DFT results

Task: estimate the HSE06+D3 result for CSe2 (space group P42/mnm) (at 3 GPa) (remark: without LO-TO splitting).
Answer: top optical phonon 1312 cm⁻¹